Computed values

* rhombohedral Zn₃Mg₂Se₅ (space group R3m, rhombohedral): PBEsol mean atomic volume 24 Å³/atom
* InGa3P3Sb (space group P3m1): SOGGA lowest optical-branch frequency at the BZ center (negative for an imaginary mode) 40.47 cm-1
* cubic Nb₃Sb (space group Pm3̄n, cubic), +2.4% isotropic strain within the (110) plane: PET-MAD-S 1.6 (machine-learned potential) E_strain 18.27 meV per atom, half-trace of the in-plane stress tensor (compression negative) 6.345 GPa
* Ga4AlP4Sb (space group Imm2), -1% biaxial strain in the (001) plane: PBEsol mean atomic volume 21 Å³/atom
* monoclinic Pt₂AlSi₂ (space group C2/m, monoclinic): r2SCAN mean distance d_avg of the 18 nearest atoms from the Al site 3.216 Å
* tetragonal platinum(II) sulfide (space group P4₂/mmc, tetragonal): PBEsol0+SOC lowest optical-branch frequency at the BZ center (negative for an imaginary mode) 115.7 cm-1
* rhombohedral Zn₂CdBeS₄ (space group R3m, rhombohedral): MGGAC calculated smallest valence-to-conduction band gap at the same k-point 2.781 eV
* tetragonal AlGa₃P₄ (space group P4̄m2, tetragonal): PET-OMat-S (machine-learned potential) isotropic average of the lattice thermal conductivity tensor at 300 K 43.01 W/mK, in-plane (⊥ c) lattice thermal conductivity at 300 K 46.55 W/mK, lattice thermal conductivity κL along c at 300 K 35.91 W/mK, directionally averaged lattice thermal conductivity at 300 K without isotope scattering 44.44 W/mK
* cubic AuBa₂As (space group Fm3̄m, cubic): PBEsol heat of formation -1.0 eV atom⁻¹
* Cu2AlInW4O16 (space group C2): HSEsol vL (polycrystal) 5.202 km s⁻¹, transverse sound velocity vt of the polycrystalline aggregate 2.668 km s⁻¹, θD^el 401.0 K
* antifluorite dimagnesium carbide: PBEsol+SOC heat of formation 0.2 eV atom⁻¹
* tetragonal Ru₆WNbSi₄ (space group I4/mmm, tetragonal), uniaxially strained by -0.5% along [001]: r2SCAN average DOS within approximately ±0.4 eV of the Fermi level 0.455 states/eV per atom, E_strain 0.254 meV per atom, stress along the uniaxial loading direction (positive for tension) -1.582 GPa